Relaxed structures from a DFT study of these cases:
- interstitial N in LiAl (Fd-3m)
- interstitial N next to a vacancy of Li in LiAl (Fd-3m)
- the rearranged defect that replaces one Al with N in LiAl (Fd-3m)

They can include metastable forms and reference structures, such as a clean host or a free molecule. Learned potentials proposed many of the starting structures, and made any amorphous part.

A periodic cell (Al128Li127N), relaxed in r2SCAN:
256
Lattice="0 12.6885 12.6885 12.6885 0 12.6885 12.6885 12.6885 0" pbc="T T T"
Li 0.114 0.042 0.114
Li 2.998 3.005 0.174
Li 4.712 4.763 1.629
Li 7.918 7.924 1.586
Li 11.104 11.107 1.59
Al 2.903 2.93 2.903
Li 0.174 3.005 2.998
Li 3.058 0.042 3.058
Al 12.716 12.686 3.145
Al 6.317 6.333 3.178
Li 9.514 6.343 3.171
Li 6.363 9.53 3.175
Al 9.508 9.508 3.176
Li 12.678 9.504 3.182
Li 9.506 12.664 3.199
Li 4.643 1.622 4.643
Al 4.643 4.688 4.643
Li 1.629 4.763 4.712
Li 11.142 14.276 4.718
Li 7.938 4.753 4.755
Al 7.918 7.914 4.763
Li 11.096 7.925 4.765
Li 4.78 7.962 4.78
Li 7.932 11.099 4.773
Al 11.11 11.091 4.751
Li 14.271 11.107 4.757
Al 14.268 14.23 4.818
Li 6.314 0.032 6.314
Al 6.298 3.168 6.298
Al 3.178 6.333 6.317
Li 6.3 6.286 6.3
Al 9.515 6.331 6.346
Li 12.69 6.343 6.346
Li 9.515 9.508 6.346
Li 15.866 9.52 6.347
Al 9.526 12.696 6.335
Al 12.701 15.864 6.34
Li 3.175 9.53 6.363
Al 6.355 9.513 6.355
Al 12.684 9.508 6.353
Li 12.662 12.664 6.355
Al 15.869 12.684 6.355
Li 15.851 15.857 6.365
Li 7.93 1.608 7.93
Al 7.93 4.74 7.93
Li 4.755 4.753 7.938
Li 11.106 4.753 7.922
Li 1.586 7.924 7.918
Al 4.763 7.914 7.918
Li 7.93 7.888 7.93
Al 11.098 7.914 7.942
Li 14.274 7.924 7.943
Li 4.773 11.099 7.932
Al 7.93 11.113 7.93
Li 11.087 11.099 7.928
Al 14.278 11.104 7.927
Li 17.456 11.114 7.928
Li 7.93 14.283 7.93
Al 11.103 14.285 7.927
Li 14.266 14.262 7.913
Al 17.446 14.28 7.93
Li 11.109 17.439 7.928
Al 14.274 17.453 7.928
Li 9.547 0.032 9.547
Li 3.171 6.343 9.514
Al 6.346 6.331 9.515
Al 12.683 6.333 9.543
Li 15.864 6.335 9.533
Al 3.176 9.508 9.508
Li 6.346 9.508 9.515
Al 9.506 9.513 9.506
Li 12.685 9.53 9.498
Al 15.862 9.532 9.504
Li 3.199 12.664 9.506
Al 6.335 12.696 9.526
Li 9.515 12.705 9.515
Al 12.684 12.689 9.51
Li 15.861 12.691 9.507
Al 19.034 12.708 9.515
Al 9.516 15.86 9.516
Li 12.694 15.861 9.51
Al 15.853 15.858 9.515
Li 19.027 15.855 9.522
Li 9.516 19.027 9.516
Al 12.687 19.032 9.513
Al 9.563 3.168 9.563
Li 9.56 6.286 9.56
Li 7.922 4.753 11.106
Li 14.232 4.763 11.149
Li 4.765 7.925 11.096
Al 7.942 7.914 11.098
Li 11.081 7.962 11.081
Al 14.284 7.967 11.076
Li 17.457 7.955 11.092
Li 1.59 11.107 11.104
Al 4.751 11.091 11.11
Li 7.928 11.099 11.087
Al 11.094 11.104 11.094
Li 14.275 11.104 11.091
Al 17.454 11.112 11.095
Li 20.621 11.114 11.093
Li 4.718 14.276 11.142
Al 7.927 14.285 11.103
Li 11.103 14.278 11.103
Al 14.272 14.271 11.103
Li 17.443 14.277 11.106
Al 20.62 14.28 11.103
Li 7.928 17.439 11.109
Al 11.102 17.443 11.102
Li 14.273 17.448 11.102
Al 17.444 17.442 11.105
Li 11.099 20.617 11.099
Al 14.274 20.613 11.096
Li 11.217 1.622 11.217
Al 11.218 4.688 11.218
Li 12.648 6.471 12.648
Li 6.346 6.343 12.69
Al 9.543 6.333 12.683
Li 19.016 6.335 12.685
Al 15.876 6.409 12.673
Li 3.182 9.504 12.678
Al 6.353 9.508 12.684
Li 9.498 9.53 12.685
Al 12.681 9.529 12.681
Li 15.871 9.527 12.678
Al 19.045 9.532 12.687
Li 22.202 9.52 12.683
Al 3.145 12.686 12.716
Li 6.355 12.664 12.662
Al 9.51 12.689 12.684
Li 12.686 12.683 12.686
Al 15.861 12.687 12.688
Li 19.042 12.691 12.688
Al 22.194 12.684 12.68
Al 6.34 15.864 12.701
Li 9.51 15.861 12.694
Al 12.689 15.86 12.689
Li 15.858 15.859 12.691
Al 19.034 15.858 12.696
Li 22.184 15.857 12.698
Al 9.513 19.032 12.687
Li 12.687 19.036 12.687
Al 15.861 19.033 12.688
Al 12.685 22.191 12.685
Al 12.957 2.93 12.957
Li 11.149 4.763 14.232
N 14.275 3.222 14.275
Al 14.275 5.084 14.275
Li 7.943 7.924 14.274
Al 11.076 7.967 14.284
Li 14.275 7.982 14.275
Al 17.473 7.967 14.265
Li 4.757 11.107 14.271
Al 7.927 11.104 14.278
Li 11.091 11.104 14.275
Al 14.275 11.104 14.275
Li 17.458 11.104 14.274
Al 20.622 11.104 14.271
Al 4.818 14.23 14.268
Al 23.731 14.23 14.281
Li 7.913 14.262 14.266
Al 11.103 14.271 14.272
Li 14.275 14.269 14.275
Al 17.446 14.271 14.277
Li 20.636 14.262 14.283
Li 11.102 17.448 14.273
Al 14.275 17.447 14.275
Li 17.447 17.448 14.276
Al 7.928 17.453 14.274
Al 20.621 17.453 14.275
Al 11.096 20.613 14.274
Li 14.275 20.625 14.275
Al 17.453 20.613 14.275
Al 14.275 23.728 14.275
Al 22.209 15.864 15.848
Li 9.533 6.335 15.864
Al 12.673 6.409 15.876
Li 15.901 6.471 15.901
Li 6.347 9.52 15.866
Al 9.504 9.532 15.862
Li 12.678 9.527 15.871
Al 15.868 9.529 15.868
Al 6.355 12.684 15.869
Li 9.507 12.691 15.861
Al 12.688 12.687 15.861
Li 15.863 12.683 15.863
Al 19.039 12.689 15.865
Li 6.365 15.857 15.851
Al 9.515 15.858 15.853
Li 12.691 15.859 15.858
Al 15.86 15.86 15.86
Li 19.039 15.861 15.855
Al 12.688 19.033 15.861
Li 15.862 19.036 15.862
Al 19.036 19.032 15.862
Al 15.864 22.191 15.864
Al 7.93 14.28 17.446
Li 11.106 14.277 17.443
Al 14.277 14.271 17.446
Li 17.446 14.278 17.446
Al 20.622 14.285 17.446
Al 11.105 17.442 17.444
Li 14.276 17.448 17.447
Al 17.447 17.443 17.447
Li 20.621 17.439 17.44
Al 23.832 17.421 17.406
Al 20.623 20.617 17.45
Al 17.428 23.804 17.428
Li 11.092 7.955 17.457
Al 14.265 7.967 17.473
Li 7.928 11.114 17.456
Al 11.095 11.112 17.454
Li 14.274 11.104 17.458
Al 17.455 11.104 17.455
Al 14.275 20.613 17.453
Li 17.45 20.617 17.45
Li 12.685 6.335 19.016
Al 12.687 9.532 19.045
Al 9.515 12.708 19.034
Li 12.688 12.691 19.042
Al 15.865 12.689 19.039
Li 19.034 12.705 19.034
Li 9.522 15.855 19.027
Al 12.696 15.858 19.034
Li 15.855 15.861 19.039
Al 19.033 15.86 19.033
Li 22.224 15.869 19.014
Al 15.862 19.032 19.036
Li 19.033 19.027 19.033
Al 22.218 19.015 19.02
Al 19.032 22.212 19.032
Li 22.194 22.212 19.043
Li 11.093 11.114 20.621
Al 14.271 11.104 20.622
Al 11.103 14.28 20.62
Li 14.283 14.262 20.636
Al 17.446 14.285 20.622
Li 17.44 17.439 20.621
Al 20.619 17.443 20.619
Al 14.275 17.453 20.621
Al 17.45 20.617 20.623
Li 20.619 20.602 20.619
Al 23.788 20.617 20.615
Al 20.619 23.813 20.619
Li 12.683 9.52 22.202
Al 12.68 12.684 22.194
Li 12.698 15.857 22.184
Al 15.848 15.864 22.209
Li 19.014 15.869 22.224
Al 19.02 19.015 22.218
Li 19.043 22.212 22.194
Al 22.206 22.212 22.206
Al 14.281 14.23 23.731
Al 17.406 17.421 23.832
Al 20.615 20.617 23.788
Al 23.809 23.804 23.809

A periodic cell (Al127Li128N), relaxed in r2SCAN:
256
Lattice="0 12.6885 12.6885 12.6885 0 12.6885 12.6885 12.6885 0" pbc="T T T"
Li 3.136 3.154 0.022
Li 9.48 9.462 0.036
Li 1.554 1.532 1.539
Li 4.756 4.732 1.562
Li 11.102 11.084 1.594
Li 7.793 7.836 1.723
Al 3.14 3.101 3.071
Li 3.154 0.02 3.173
Li 0.031 3.141 3.152
Li 9.533 6.34 3.195
Al 9.501 9.497 3.173
Li 12.679 9.507 3.173
Li 9.527 12.687 3.166
Al 12.693 12.687 3.19
Li 6.259 3.099 3.257
Li 3.314 6.292 3.375
Al 6.033 6.389 3.483
Li 14.263 11.093 4.749
Li 11.108 14.274 4.745
Li 1.637 4.614 4.816
Li 7.954 4.732 4.76
N 4.7 6.307 4.816
Al 7.92 7.935 4.776
Li 11.09 7.939 4.772
Li 4.751 8.226 4.765
Li 7.951 11.122 4.762
Al 11.1 11.099 4.757
Al 14.319 14.307 4.781
Li 4.62 1.659 4.897
Li 4.602 4.424 4.914
Al 3.379 6.517 6.138
Li 6.141 6.292 6.202
Li 0.036 6.32 6.317
Al 9.516 6.347 6.347
Li 12.681 6.344 6.343
Al 12.683 9.514 6.349
Li 15.86 9.528 6.345
Al 15.855 12.635 6.35
Al 9.529 12.703 6.347
Li 12.717 12.719 6.338
Al 12.669 15.86 6.339
Li 6.344 0.02 6.362
Al 6.446 3.101 6.376
Li 9.494 3.154 6.38
Li 9.507 9.524 6.363
Al 6.374 9.579 6.38
Li 6.352 12.698 6.353
Li 1.667 7.913 7.849
Li 14.426 14.408 7.779
Al 14.452 17.415 7.753
Li 4.701 4.614 7.88
Al 7.913 4.769 7.909
Li 11.097 4.762 7.931
Li 7.887 7.895 7.896
Al 11.102 7.924 7.93
Li 14.274 7.93 7.931
Al 7.946 11.143 7.944
Li 11.115 11.121 7.937
Al 14.271 11.095 7.934
Li 17.456 11.093 7.942
Li 7.939 14.282 7.933
Al 11.106 14.294 7.927
Al 17.424 14.307 7.886
Li 11.09 17.455 7.92
Li 7.978 1.532 7.962
Al 4.765 7.992 7.959
Li 4.761 11.125 7.959
Li 12.77 15.897 9.435
Al 12.764 19.016 9.441
Li 6.365 3.141 9.485
Al 9.512 3.195 9.519
Li 12.683 3.177 9.522
Li 3.199 6.32 9.48
Al 6.321 6.335 9.492
Li 9.504 6.33 9.501
Al 12.686 6.345 9.519
Li 15.862 6.344 9.523
Al 3.167 9.523 9.523
Li 6.37 9.538 9.519
Al 9.512 9.514 9.508
Li 12.689 9.509 9.516
Al 15.856 9.514 9.522
Li 19.032 9.507 9.526
Li 3.166 12.691 9.536
Al 6.348 12.708 9.532
Li 9.531 12.718 9.526
Al 12.715 12.728 9.49
Li 15.867 12.719 9.488
Al 19.015 12.687 9.512
Li 6.339 15.861 9.519
Al 9.516 15.871 9.515
Al 15.866 15.86 9.536
Li 12.704 22.166 9.501
Li 11.096 1.61 11.108
Li 7.919 4.768 11.089
Al 11.102 4.756 11.103
Li 14.273 4.762 11.108
Li 4.765 7.936 11.079
Al 7.928 7.92 11.095
Li 11.102 7.926 11.103
Al 14.275 7.924 11.103
Li 17.433 7.939 11.115
Li 1.577 11.083 11.103
Al 4.755 11.099 11.097
Li 7.944 11.113 11.103
Al 11.112 11.113 11.093
Li 14.268 11.121 11.09
Al 17.447 11.099 11.105
Li 20.61 11.084 11.103
Li 4.751 14.283 11.121
Al 7.933 14.295 11.112
Li 11.117 14.318 11.088
Al 14.278 14.294 11.099
Li 17.459 14.274 11.097
Al 20.625 14.27 11.096
Li 7.922 17.443 11.092
Al 11.113 17.448 11.092
Al 17.458 17.44 11.098
Li 14.284 17.455 11.115
Li 11.11 20.575 11.095
Al 14.284 20.602 11.09
Li 9.517 3.181 12.687
Al 12.686 3.195 12.693
Li 6.34 6.346 12.681
Al 9.518 6.344 12.686
Li 12.704 6.33 12.701
Al 15.858 6.347 12.689
Li 19.01 6.34 12.672
Li 3.173 9.513 12.68
Al 6.348 9.519 12.684
Li 9.518 9.515 12.687
Al 12.697 9.514 12.693
Li 15.842 9.524 12.698
Al 19.032 9.497 12.704
Al 3.177 12.661 12.668
Li 6.338 12.689 12.678
Al 9.521 12.703 12.684
Li 12.679 12.718 12.674
Al 15.858 12.703 12.676
Li 19.039 12.687 12.678
Al 22.211 12.676 12.683
Al 6.347 15.858 12.703
Li 9.475 15.901 12.73
Al 12.69 15.871 12.689
Li 15.869 15.865 12.678
Al 19.041 15.861 12.686
Al 9.46 19.028 12.745
Li 12.698 19.033 12.696
Al 15.873 19.034 12.686
Al 12.687 22.172 12.688
Al 4.739 14.249 14.244
Li 11.116 4.768 14.286
Al 14.296 4.769 14.292
Li 7.932 7.93 14.272
Al 11.11 7.92 14.277
Li 14.309 7.895 14.317
Al 17.429 7.935 14.284
Li 4.76 11.114 14.277
Al 7.927 11.117 14.278
Li 11.102 11.113 14.261
Al 14.261 11.143 14.259
Li 17.443 11.122 14.254
Al 20.621 11.105 14.273
Li 7.911 14.272 14.294
Al 11.093 14.295 14.272
Li 14.272 14.282 14.266
Al 17.449 14.278 14.268
Li 20.626 14.272 14.267
Al 23.797 14.27 14.268
Li 11.113 17.443 14.283
Al 14.279 17.449 14.278
Li 17.452 17.444 14.273
Al 20.619 17.451 14.274
Al 11.096 20.604 14.282
Li 14.281 20.61 14.28
Al 17.449 20.62 14.274
Al 14.266 23.783 14.271
Al 7.8 17.467 14.405
Li 12.685 9.538 15.835
Al 15.825 9.579 15.83
Li 9.523 6.346 15.865
Al 12.713 6.335 15.883
Li 6.345 9.523 15.859
Al 9.521 9.519 15.857
Li 19.042 9.564 15.851
Al 6.323 12.708 15.882
Li 9.527 12.689 15.867
Al 12.673 12.708 15.857
Li 15.852 12.698 15.853
Al 19.036 12.697 15.857
Al 9.502 15.858 15.858
Li 12.685 15.861 15.866
Al 15.861 15.86 15.861
Li 19.036 15.858 15.857
Al 22.207 15.861 15.852
Al 12.685 19.03 15.872
Li 15.866 19.033 15.865
Al 19.032 19.034 15.861
Al 15.861 22.202 15.857
Li 11.126 7.936 17.44
Al 14.246 7.992 17.44
Li 7.927 11.114 17.445
Al 11.108 11.099 17.45
Li 14.245 11.125 17.444
Al 17.445 11.137 17.449
Li 17.445 14.27 17.448
Al 20.625 14.278 17.444
Al 17.446 17.443 17.447
Li 20.621 17.444 17.441
Al 23.795 17.44 17.435
Al 14.275 20.619 17.45
Li 17.446 20.625 17.447
Al 20.619 20.62 17.444
Al 17.447 23.786 17.446
Al 7.961 14.249 17.466
Li 11.083 14.283 17.454
Al 14.268 14.277 17.45
Al 11.096 17.435 17.458
Li 14.273 17.442 17.452
Li 9.525 9.513 19.032
Al 12.682 9.523 19.038
Al 9.537 12.661 19.028
Li 12.669 12.691 19.038
Al 15.853 12.696 19.04
Al 12.685 15.857 19.041
Li 15.856 15.857 19.038
Al 19.032 15.86 19.033
Li 22.215 15.865 19.024
Al 15.861 19.031 19.033
Li 19.029 19.033 19.028
Al 22.207 19.034 19.02
Al 19.037 22.202 19.032
Li 15.838 9.575 19.056
Li 11.102 11.083 20.628
Al 14.261 11.116 20.632
Al 11.094 14.272 20.632
Li 14.263 14.267 20.63
Al 17.443 14.277 20.625
Al 14.272 17.449 20.621
Li 17.441 17.442 20.62
Al 20.615 17.449 20.614
Al 17.444 20.619 20.618
Li 20.613 20.61 20.612
Al 23.803 20.602 20.609
Al 20.622 23.783 20.627
Al 12.671 12.68 22.222
Al 15.852 15.857 22.208
Al 19.021 19.03 22.208
Li 22.197 19.033 22.195
Al 22.206 22.172 22.206
Li 22.221 25.349 22.23
Al 14.261 14.272 23.8
Al 17.436 17.435 23.797
Al 20.611 20.604 23.797
Al 23.784 23.751 23.798
Li 25.352 25.349 25.361

A periodic cell (Al127Li128N), relaxed in r2SCAN:
256
Lattice="0 12.6885 12.6885 12.6885 0 12.6885 12.6885 12.6885 0" pbc="T T T"
Li 3.189 3.175 0.022
Li 6.357 6.369 0.012
Li 9.524 9.521 0.007
Li 1.613 1.602 1.602
Li 4.81 4.764 1.629
Li 7.967 7.941 1.585
Li 11.115 11.11 1.58
Al 6.415 6.361 3.137
Li 3.189 0.022 3.175
Al 3.169 3.229 3.229
Li 3.163 6.306 3.168
Li 6.327 9.484 3.186
Al 9.54 9.534 3.17
Al 12.697 12.691 3.171
Li 9.373 6.218 3.293
Li 6.453 3.541 3.541
Li 1.477 4.712 4.712
Li 11.075 7.908 4.748
Al 7.953 7.987 4.747
Li 7.957 11.112 4.732
Al 11.113 11.115 4.749
Al 14.267 14.286 4.745
Li 4.81 1.629 4.764
Li 14.278 11.108 4.76
Li 11.096 14.259 4.752
Li 4.882 7.735 4.93
Li 4.707 4.985 4.985
Li 6.606 6.001 6.001
Li 9.373 3.293 6.218
Li 3.163 3.168 6.306
Al 9.498 6.303 6.303
Li 12.686 6.349 6.349
Li 9.528 9.543 6.344
Al 12.682 9.516 6.343
Li 15.858 9.518 6.345
Al 6.407 9.591 6.347
Li 6.361 12.673 6.339
Al 9.524 12.693 6.347
Li 12.692 12.699 6.341
Al 15.864 12.703 6.341
Li 9.518 15.85 6.343
Li 6.357 0.012 6.369
Al 6.415 3.137 6.361
Al 2.893 6.366 6.366
N 4.728 6.43 6.43
Li 3.151 9.488 6.376
Al 12.661 15.835 6.351
Li 4.882 4.93 7.735
Al 4.992 7.738 7.738
Li 7.967 1.585 7.941
Li 11.075 4.748 7.908
Li 7.944 7.866 7.866
Al 11.085 7.916 7.916
Li 14.269 7.934 7.934
Li 4.768 11.106 7.913
Al 7.95 11.128 7.942
Li 11.106 11.115 7.94
Al 14.274 11.108 7.93
Li 17.443 11.109 7.927
Li 7.931 14.267 7.933
Al 11.095 14.269 7.931
Li 14.281 14.283 7.94
Al 17.469 14.29 7.908
Li 11.095 17.431 7.936
Al 14.233 17.425 7.936
Al 7.953 4.747 7.987
Li 1.438 7.979 7.979
Al 3.221 9.407 9.407
Li 6.342 9.43 9.43
Li 9.524 0.007 9.521
Li 6.327 3.186 9.484
Al 9.54 3.17 9.534
Li 9.528 6.344 9.543
Al 12.682 6.343 9.516
Li 15.858 6.345 9.518
Li 3.151 6.376 9.488
Al 9.518 9.513 9.513
Li 12.676 9.512 9.512
Al 15.862 9.518 9.518
Li 19.029 9.517 9.517
Al 6.342 12.689 9.514
Li 9.513 12.698 9.531
Al 12.692 12.697 9.525
Li 15.884 12.702 9.502
Al 19.02 12.689 9.514
Al 9.508 15.854 9.524
Li 12.671 15.853 9.526
Al 15.895 15.893 9.48
Li 9.519 19.028 9.526
Al 12.659 19.013 9.534
Al 6.407 6.347 9.591
Li 11.115 1.58 11.11
Li 7.957 4.732 11.112
Al 11.113 4.749 11.115
Li 14.278 4.76 11.108
Li 4.768 7.913 11.106
Al 7.95 7.942 11.128
Li 11.106 7.94 11.115
Al 14.274 7.93 11.108
Li 17.443 7.927 11.109
Li 1.634 11.063 11.063
Al 4.767 11.06 11.06
Li 7.909 11.092 11.092
Al 11.098 11.111 11.111
Li 14.281 11.104 11.104
Al 17.453 11.102 11.102
Li 20.602 11.101 11.101
Li 4.76 14.286 11.094
Al 7.91 14.273 11.104
Li 11.095 14.27 11.121
Al 14.293 14.291 11.095
Li 17.439 14.284 11.088
Al 20.609 14.278 11.096
Li 7.928 17.449 11.114
Al 11.093 17.444 11.109
Li 14.28 17.433 11.094
Al 17.448 17.464 11.098
Li 11.092 20.611 11.117
Al 14.27 20.62 11.082
Al 12.697 3.171 12.691
Li 6.361 6.339 12.673
Al 9.524 6.347 12.693
Li 12.692 6.341 12.699
Al 15.864 6.341 12.703
Al 6.342 9.514 12.689
Li 9.513 9.531 12.698
Al 12.692 9.525 12.697
Li 15.884 9.502 12.702
Al 19.02 9.514 12.689
Li 0.038 12.68 12.68
Al 3.196 12.689 12.689
Li 6.318 12.712 12.712
Al 9.49 12.704 12.704
Li 12.697 12.702 12.702
Al 15.865 12.688 12.688
Li 19.025 12.685 12.685
Al 22.195 12.687 12.687
Li 22.209 15.845 12.685
Al 6.339 15.868 12.675
Li 9.498 15.856 12.694
Al 12.684 15.861 12.696
Li 15.874 15.87 12.687
Al 19.023 15.863 12.686
Al 9.518 19.022 12.677
Li 12.681 19.027 12.69
Al 15.855 19.033 12.685
Al 12.692 22.2 12.685
Li 15.866 22.195 12.69
Al 7.919 17.455 14.234
Al 14.267 4.745 14.286
Li 11.096 4.752 14.259
Li 7.931 7.933 14.267
Al 11.095 7.931 14.269
Li 14.281 7.94 14.283
Al 17.469 7.908 14.29
Li 4.76 11.094 14.286
Al 7.91 11.104 14.273
Li 11.095 11.121 14.27
Al 14.293 11.095 14.291
Li 17.439 11.088 14.284
Al 20.609 11.096 14.278
Al 11.079 14.292 14.292
Li 14.284 14.274 14.274
Al 17.45 14.274 14.274
Li 20.602 14.272 14.272
Al 23.795 14.262 14.262
Li 11.069 17.448 14.3
Al 14.278 17.447 14.272
Al 20.62 17.442 14.27
Li 17.447 17.455 14.268
Al 11.083 20.594 14.29
Li 14.274 20.615 14.275
Al 17.45 20.612 14.273
Al 14.288 23.791 14.274
Al 4.794 14.352 14.352
Li 7.864 14.354 14.354
Li 9.518 6.343 15.85
Al 12.661 6.351 15.835
Li 22.209 12.685 15.845
Li 25.359 15.83 15.83
Al 9.508 9.524 15.854
Li 12.671 9.526 15.853
Al 15.895 9.48 15.893
Al 6.339 12.675 15.868
Li 9.498 12.694 15.856
Al 12.684 12.696 15.861
Li 15.874 12.687 15.87
Al 19.023 12.686 15.863
Al 9.47 15.904 15.904
Li 12.693 15.853 15.853
Al 15.866 15.861 15.861
Li 19.029 15.861 15.861
Al 22.204 15.852 15.852
Al 12.698 19.031 15.858
Li 15.857 19.033 15.862
Al 19.036 19.03 15.861
Li 12.682 22.2 15.856
Al 15.863 22.2 15.866
Li 19.03 22.207 15.866
Li 11.095 7.936 17.431
Al 14.233 7.936 17.425
Li 7.928 11.114 17.449
Al 11.093 11.109 17.444
Li 14.28 11.094 17.433
Li 11.069 14.3 17.448
Al 14.278 14.272 17.447
Al 20.62 14.27 17.442
Al 11.141 17.443 17.443
Li 14.267 17.446 17.446
Al 17.448 17.448 17.448
Li 20.626 17.443 17.443
Al 23.783 17.437 17.437
Al 14.274 20.621 17.447
Al 20.621 20.619 17.445
Al 17.448 11.098 17.464
Al 7.919 14.234 17.455
Li 17.447 14.268 17.455
Li 17.448 20.617 17.45
Al 17.445 23.791 17.454
Li 9.519 9.526 19.028
Al 12.659 9.534 19.013
Al 9.518 12.677 19.022
Li 12.681 12.69 19.027
Al 15.855 12.685 19.033
Al 12.698 15.858 19.031
Li 15.857 15.862 19.033
Al 19.036 15.861 19.03
Al 15.858 19.034 19.034
Li 19.038 19.034 19.034
Al 22.206 19.031 19.031
Li 25.337 19.03 19.03
Al 19.035 22.203 19.036
Li 11.092 11.117 20.611
Al 14.27 11.082 20.62
Al 11.083 14.29 20.594
Li 14.274 14.275 20.615
Al 17.45 14.273 20.612
Al 14.274 17.447 20.621
Al 20.621 17.445 20.619
Li 17.448 17.45 20.617
Al 17.446 20.618 20.618
Li 20.626 20.621 20.621
Al 23.783 20.623 20.623
Al 20.622 23.793 20.624
Al 12.692 12.685 22.2
Li 15.866 12.69 22.195
Li 12.682 15.856 22.2
Al 15.863 15.866 22.2
Li 19.03 15.866 22.207
Al 19.035 19.036 22.203
Al 22.208 22.211 22.211
Li 25.339 22.23 22.23
Al 14.288 14.274 23.791
Al 17.445 17.454 23.791
Al 20.622 20.624 23.793
Al 23.79 23.801 23.801
